First-principles data

bixbyite In2O3 (space group Ia-3), Mo on In's site next to Si on In's site, charge +2, spin 1, on the In site with 6 O at a mean 2.19 Å and the In site with 6 O at a mean 2.19 Å, about C1 symmetry, nucleus: Mo with 6 O at 1.92 to 2.27 Å, part of the defect and with the most spin | r²SCAN on HSE06 geometries (remark: transition-metal guests' couplings missed their lab check; the orbital term is left out, and may be large) | isotropic ⁹⁵Mo hyperfine coupling a: 70.2 MHz | anisotropic ⁹⁵Mo hyperfine constant b (A∥ = a + 2b): -10.1 MHz
wurtzite AlN (space group P63mc), Mo on Al's site, charge +2, spin 1/2, about Cs symmetry, nucleus: Mo with 4 N at 1.88 to 1.95 Å, part of the defect and with the most spin | PBEsol on HSE06 geometries (remark: transition-metal guests' couplings missed their lab check; the orbital term is left out, and may be large) | isotropic ⁹⁵Mo hyperfine coupling a: 49.8 MHz | anisotropic ⁹⁵Mo hyperfine constant b (A∥ = a + 2b): 29.4 MHz